Calculated properties

formula  space group  system  theory  remark  result
silanol-terminated alpha-quartz SiO₂(0001) (9.7 OH nm⁻², all geminal)  -  ordered monolayer of the silanetriol C6H8O3Si (O-H* + R-Si(OH)3 → O-Si(OH)2R* + H2O, R = phenyl)  rev-vdW-DF2  not checked against measurements; the silanes aren't cross-linked; a small difference, which magnifies errors; at one density or more, includes a rearrangement of the surface  reaction energy per added molecule (on going from 3.25 to 4.87 per nm², negative if favourable) -1.0 eV
aqueous Si-N acid hydrolysis of Si(NHSiH₃)(OH)₂-NHSiH₃ (SiN cluster model) with H₃O⁺  -  3 further explicit waters, etchant at 1 mol/L, associative path  LC-ωPBE-D3(BJ)/SMD//B3LYP-D4  this method missed its lab check  Gibbs energy of the reactant complex relative to the separated reactants (25 °C) 24.4 kJ/mol; Gibbs energy of the first transition state relative to the separated reactants (Si-O forms, 25 °C) 43.0 kJ/mol; Gibbs energy of the first intermediate relative to the separated reactants (adduct, 25 °C) 29.3 kJ/mol; Gibbs energy of the second intermediate relative to the separated reactants (adduct, 25 °C) 45.1 kJ/mol; Gibbs energy of the third intermediate relative to the separated reactants (adduct, 25 °C) -5.1 kJ/mol; Gibbs energy of the product complex relative to the separated reactants (25 °C) -24.8 kJ/mol
Mg/Zr co-substituted wurtzite GaN with cation-site fractions of 16.7% Mg and 16.7% Zr  -  (0001) film at +2% biaxial strain, one quasi-random Ga32Mg8Zr8N48 cell  r2SCAN+rVV10  -  mean Bader charge of Ga 1.64 e; mean Bader charge of Mg 1.70 e; mean Bader charge of Zr 2.31 e; mean Bader charge of N -1.76 e
GaAs  F-43m  in shear on (001) along [110], other stresses relaxed  r²SCAN  -  true shear stress (at 1.4% shear strain) 0.83 GPa; true shear stress (at 3.5% shear strain) 2.10 GPa; true shear stress (at 7% shear strain) 4.12 GPa; true shear stress (at 10.5% shear strain) 6.02 GPa; true shear stress (at 14% shear strain) 7.76 GPa; true shear stress (at 17.5% shear strain) 9.17 GPa
elementary step CH₃NH* → CH₃* + NH* on NiAl(110) with mixed Al/Ni termination  -  -  rev-vdW-DF2  not checked against measurements  reaction energy (each species adsorbed separately) -0.03 eV
gaseous Cu(NEt2)  -  name: (diethylamido)copper  PBE0-D3(BJ)//ωB97X-D3(BJ)  not checked against measurements  vertical ionization energy 6.70 eV; adiabatic ionization energy 6.47 eV; vertical electron affinity 0.74 eV; adiabatic electron affinity 0.84 eV; anion vertical detachment energy 0.92 eV
a-InGaZnO₄ (cooling rate 3 K/ps)  -  Zn atom (with a share of the trapped electrons; neighbours O at 1.98, 1.99 and 2.05 Å; nearest metal Ga at 2.51 Å; 1.45 Å from the defect) at an O vacancy (charge 0; the missing O was bonded to 2 Ga and 1 Zn; nearest metals Ga at 1.4 Å, Zn at 1.4 Å, Ga at 2.1 Å, Zn at 3.5 Å and Zn at 3.6 Å)  LAK ΔSCF on r2SCAN geometries  not checked against measurements; a learned potential made the glass  core-level Zn 2p binding-energy shift (relative to its element's mean in the defect-free film) -0.47 eV
the reaction Si3H8* + Cl* → SiH3SiH2SiH2* + HCl* on Si-terminated C49-TiSi2(021) (axes a < c < b)  -  -  rev-vdW-DF2  not checked against measurements; an adsorbate has partly split  reaction energy (each species adsorbed separately) 0.91 eV
Mo atom inserted into amorphous W₅₀Si₂₀N₃₀  -  relaxed from the largest voids, mean over sites  r²SCAN  a learned potential made the glass  Bader charge of Mo (at rest) 0.70 e; Bader volume of Mo (at rest) 13.3 Å³; magnetic moment of Mo (at rest) 0.0 μB; distance from Mo to its nearest atom (at rest) 2.05 Å
alpha-Al₂O₃  -  Cu interstitial (Cuᵢ), charge 0, spin 1/2, about C1 symmetry, nucleus: O with 4 Al at 1.80 to 2.21 Å and 1 Cu at 2.22 Å, 2.21 Å from the atom with the most spin  r2SCAN on HSE06 geometries  this charge is never the stable one; in a test radical the isotropic part was over 25% off the all-electron value  isotropic ¹⁷O hyperfine coupling a -177 MHz; axial ¹⁷O hyperfine coupling b (A∥ = a + 2b) -15.0 MHz
the reaction POF3* → PF2O* + F* on Ir(111)  -  -  r2SCAN+rVV10//rev-vdW-DF2  not checked against measurements  reaction energy (each species adsorbed separately) -0.68 eV
amorphous InGaO_x (In/Ga = 3/1)  -  O atom (neighbours Ga at 1.86 Å (which has 4 O), Ga at 1.90 Å (4 O), In at 2.14 Å (6 O)), defect-free, quenched sample 1  HSE06 ΔSCF on r2SCAN geometries  not checked against measurements; a learned potential made the glass  core-level O 1s binding-energy shift (relative to its element's mean in the defect-free film) 0.38 eV
bare Cu(111) against SiOCH (modelled by methylated amorphous SiO₂ with 2.8 Si-CH₃ and 1.4 OH per nm²)  -  initial uptake of AlCl3 after the inhibitor (dimethylamino)trimethylsilane (100 Pa; a full layer wherever it stays), precursor at 10 Pa  transition-state theory on rev-vdW-DF2//r2SCAN+rVV10 (no better than guessing on published processes)  this method missed its lab check on sticking probabilities; first steps on ideal surfaces, not a film's selectivity; one patch of a glass that a learned potential made; the limits are for a further step that takes 1 s or no time; the slab may have a lower form; this approach missed its lab check on selectivity; uptake on Cu(111) may be too high  lower limit of log10 of the uptake rate on Cu(111) over that on SiOCH (150 °C) 5.0; lower limit of log10 of the uptake rate on Cu(111) over that on SiOCH (250 °C) 2.0; lower limit of log10 of the uptake rate on Cu(111) over that on SiOCH (350 °C) -0.1; upper limit of log10 of the uptake rate on Cu(111) over that on SiOCH (150 °C) 8.7; upper limit of log10 of the uptake rate on Cu(111) over that on SiOCH (250 °C) 8.0; upper limit of log10 of the uptake rate on Cu(111) over that on SiOCH (350 °C) 7.5
reaction of F⁻(aq) with the low-k SiOCH model cluster Si(OSiH₃)₂(CH₃)-OSiH₃ that breaks the Si–O bond  -  3 further explicit waters, etchant at 1 mol/L, associative path  r2SCAN-D4/SMD//B3LYP-D4  this method missed its lab check  Gibbs energy of the reactant complex relative to the separated reactants (25 °C) 40.1 kJ/mol; Gibbs energy of the first transition state relative to the separated reactants (Si-F forms, 25 °C) 54.0 kJ/mol; Gibbs energy of the intermediate relative to the separated reactants (adduct, 25 °C) 45.6 kJ/mol; Gibbs energy of the second transition state relative to the separated reactants (Si-O breaks, 25 °C) 74.7 kJ/mol; Gibbs energy of the product complex relative to the separated reactants (25 °C) 56.6 kJ/mol
cobalt telluride (CoTe₂)  P3̄m1  r2SCAN structure  r2SCAN+SOC  without dispersion, so weakly bound layers or chains may lie too far apart  ballistic conductance per area (across the (0001) plane) 0.307 ×10¹⁵ S/m²; ballistic conductance per area (across the (10-10) plane) 0.516 ×10¹⁵ S/m²; ballistic conductance per area (across the (11-20) plane) 0.523 ×10¹⁵ S/m²; ballistic conductance per area (across the (10-11) plane) 0.459 ×10¹⁵ S/m²
dissociative (e,2e) reaction of gas-phase AlF yielding Al⁺ and atomic F  -  -  ωB97M-V//ωB97X-D3(BJ)  not checked against measurements  thermochemical threshold energy at 0 K 12.67 eV
an O vacancy in amorphous In-Ga-Zn oxide (In:Ga:Zn = 3:1:2)  -  168-atom sample no. 7, Fermi level at the conduction band minimum, against ½O2  HSE06 (relaxed in HSE06)  a learned potential made the glass; not checked against measurements  formation energy at the most stable site (charge +2) 1.45 eV; formation energy at the most stable site (charge 0) 2.71 eV
Si(100)-(2×1):F with one F per dimer atom  -  etch step (*O)(*Si)(*SiF)SiF + HF(g) → (*O)(*Si)SiF2 + *SiHF (HF breaking the Si-Si dimer bond; O inserted in one of its back bonds), 1.18 nm² cell  r2SCAN+rVV10  -  Si-F distance at the transition state (a bond that the reaction forms) 1.96 Å; Si-H distance at the transition state (a bond that the reaction forms) 2.03 Å; F-H distance at the transition state (a bond that the reaction breaks) 1.02 Å; Si-Si distance at the transition state (a bond that the reaction breaks) 3.01 Å; lower bound on the transition state's imaginary frequency 390 cm-1
monoclinic (P21/c) HfO2 with Zn on 9.38% of the cation sites and compensating vacancies on 4.69% of the O sites  -  stress-free, one quasi-random Hf29Zn3O61 cell  r²SCAN  -  mean static permittivity (at fixed strain) 17.3; lowest principal static permittivity (at fixed strain) 15.2; middle principal static permittivity (at fixed strain) 18.3; highest principal static permittivity (at fixed strain) 18.5
reaction Ru(chd)(CO)3* → Ru(CO)3* + chd* on Ru(10-15)  -  chd: 1,3-cyclohexadiene  optB88-vdW//rev-vdW-DF2  the same calculation in rev-vdW-DF2 missed its lab check; it probably has a faster way to split; DFT didn't follow the whole path  activation barrier from the adsorbed reactant 0.73 eV; energy of the transition state relative to the gas-phase reactant -3.07 eV
hydroxylated monoclinic ZrO₂(1̄11) with 4.5 bridging OH nm⁻²  -  reaction O-H* + HfCl4 → O-HfCl3* + HCl at a full inhibitor layer of aniline (bound by aniline + OH* → C6H6N* + H2O; 2.3 per nm²), 1.33 nm² cell, gas at 10 Pa  transition-state theory on optB88-vdW//r2SCAN+rVV10  not checked against measurements; an unconfirmed saddle; the separated products may be too high; with estimated vibrations  log10 of the net rate per site in s⁻¹, ignoring competing reactions (150 °C) 4.2; log10 of the net rate per site in s⁻¹, ignoring competing reactions (250 °C) 4.1; log10 of the net rate per site in s⁻¹, ignoring competing reactions (350 °C) 4.1
bcc Mo(110)/melt-quenched Mo₂O₅/bcc Mo(110) junction with a Mo₂O₅ thickness of about 7 Å  -  the lowest in energy of 3 small samples, listed from the bottom up, close-packed rows parallel  r²SCAN  this method missed its lab check; a learned potential made the glass; the film has reacted with the leads  rigid work of separation (at the weakest rigid cut) 2.76 J/m²; relaxed work of separation (at the weakest rigid cut) 1.41 J/m²; rigid work of separation (between the lower Mo and the Mo2O5) 8.98 J/m²; rigid work of separation (between the Mo2O5 and the upper Mo) 6.87 J/m²
a-In–Ga–Zn–O with cation ratio In:Ga:Zn = 1:1:4  -  O atom (bonded to 1 Ga and 3 Zn; 3.18 Å from the defect) at an O vacancy holding one H (charge +1; as H on metal; the missing O was bonded to 1 In, 1 Ga and 2 Zn; nearest metals Ga at 1.9 Å, Zn at 2.0 Å, In at 2.5 Å, Zn at 2.6 Å and Zn at 3.3 Å)  HSE06 on r2SCAN geometries  such values missed their lab check; a learned potential made the glass  quadrupole coupling C_Q of ¹⁷O -2.64 MHz
bare (110) face of RuAl  -  surface Ru atom (bonded to H, 6 Al and 4 Ru, and to C and B of the adsorbate; 0.1 Å above the adsorbate-free surface's top heavy atom; one of 2 alike) beside intact adsorbed BMe3, coverage 1.00 per nm²  PBEsol ΔSCF on r2SCAN+rVV10 geometries  its lab check passed, but had no case like this  core-level Ru 3d5/2 binding-energy shift (relative to the substrate's own line) 0.19 eV
diamond-cubic Ge  -  substitutional Fe (Fe_Ge), net spin 5 μB at charge -1 and 4 μB at charge -2  HISS  such barriers missed their lab check, and real ones can be far lower  classical capture barrier from the configuration-coordinate curves (hole capture at charge -2) 1.29 eV; Marcus capture barrier (hole capture at charge -2) 1.32 eV
rutile TiO2 with 2 Al for Ti and 1 O vacancy in 8 formula units  -  lowest arrangement found, (110) film clamped to the lattice of MoO2, space group P1, the ideal rutile cell's axes a ≤ b, single domain at 0 K and fixed strain  r2SCAN+rVV10 with PBEsol's Born charges and ε∞  this method missed its lab check; the cell is polar, so this may be a frozen ferroelectric's response; undoped rutile TiO2 comes out much too soft  permittivity between fields of ±1 MV/cm (normal to the film) 65.4; polarization induced by 1 MV/cm (normal to the film, in the stiffer sense) 4.36 μC/cm²; energy density stored at 1 MV/cm (normal to the film, in the stiffer sense) 2.02 J/cm³
reaction [GeCl₃(OH)] + H₂O ⇌ [GeCl₃(OH)₂]⁻ + H⁺ in aqueous solution  -  -  ωB97M-V/SMD//B3LYP-D4 with 12 explicit outer waters plus a DLPNO-CCSD(T) correction found without them  the same calculation in ωB97M-V/SMD missed its lab check; the method's mean absolute error on like measurements is 1.9 log units; a structure keeps a stray imaginary mode  pKa at 25 °C -0.1
parallel-aligned WS₂ bilayer undergoing in-plane interlayer translation from AbA BcB to AbA CaC registry  -  at +2% biaxial strain, sites lettered from the bottom, anions in capitals  LDA  not checked against measurements  energy of a shear domain wall (Frenkel-Kontorova model) 1.064 eV/nm; energy of a tensile domain wall (Frenkel-Kontorova model) 1.692 eV/nm; width of a tensile domain wall (Frenkel-Kontorova model) 5.80 nm
4H-SiC  P63mc  Si on C's site next to interstitial H, 4H polytype, charge 0, spin 1/2, on the hexagonal site of C, about Cs symmetry, nucleus: Si with 1 H at 1.84 Å, 3 C at 1.87 to 1.88 Å and 1 Si at 2.18 Å, 1.84 Å from the atom with the most spin  DD-PBE0 on HSE06 geometries  this charge is never the stable one  net spin on the atom (in its Voronoi cell) 0.099 electrons
formation of C* and N* from surface-bound CN on the (111) facet of Rh with preadsorbed C at an areal density of 4.0 nm⁻²  -  1.01 nm² cell  RPBE//rev-vdW-DF2  -  reverse activation barrier from the separately adsorbed products 1.55 eV; energy of the transition state less that on the clean surface, both relative to the gas 0.77 eV
fluorinated monoclinic HfO2(-111), with 18.3 F per nm²  -  reaction Hf* + 4 F* + 2 H(Me2amd)(g) → Hf vacancy + HfF2(Me2amd)2(g) + 2 HF(g) (Me2amd = N,N'-dimethylacetamidinate) at a top Hf atom (originally bonded to already come out onto the surface, 6.3 Å from its site, and has 6 F), in a rebuilt form of the surface, 1.31 nm² cell  r2SCAN+rVV10  this method missed its lab check on which materials etch; the surface has many rebuilt forms, and lower ones may exist; the surface is metastable, as it has a lower form  overall reaction energy per atom removed 3.50 eV
*CH₃CCH → *CH₂CCH + *H on the Al/Ir-terminated IrAl(110) facet  -  -  RPBE//rev-vdW-DF2  -  activation barrier from the adsorbed reactant 1.22 eV; energy of the transition state relative to the gas-phase reactant -0.60 eV